crystal, space group, method, result
RbAg3HfSe4, P-43m, r²SCAN+rVV10 shifted to the HSE06 gap, static index of refraction (electronic only) 2.24; electronic dielectric constant 5.03; optical constant n at 589 nm 2.38; lowest photon energy with direct absorption coefficient α_dir ≥ 1 μm⁻¹ 2.88 eV; calculated offset of the absorption onset above the band gap 0.78 eV; lowest photon energy with direct absorption coefficient α_dir ≥ 10 μm⁻¹ 3.92 eV
Ba3Pd9Sn2, Immm, r²SCAN, D(E_F) with spin-orbit interaction 0.35 per eV per atom
KMgAlBr6, P-31c, r²SCAN+rVV10, calculated minimum direct band gap 4.55 eV
MgZrIrPd, F-43m, r²SCAN, Drude plasma energy ħΩ_p 5.68 eV; root-mean-square Fermi velocity 6.43 ×10⁵ m/s; figure of merit ρ_0λ 10.1 ×10⁻¹⁶ Ω m²
LiAmO2, Pnma, HSE, calculated band gap 2.23 eV
Y3(BO3)S3, P-1, HSE, calculated minimum direct band gap 2.49 eV; calculated band gap with SOC 2.46 eV
LaC2AtO6, C2/c, HSE, calculated minimum direct band gap 3.91 eV; calculated band gap with SOC 3.40 eV; calculated minimum direct band gap with spin-orbit coupling 3.44 eV
KCoS2, P-3m1, r²SCAN shifted to the HSE06 gap, static index of refraction (electronic only) 2.71; electronic dielectric constant 7.33; optical constant n at 589 nm 3.04; zero-frequency electronic birefringence Δn(0) 0.486; Δn(589 nm) 0.709; lowest photon energy with direct absorption coefficient α_dir ≥ 1 μm⁻¹ 2.79 eV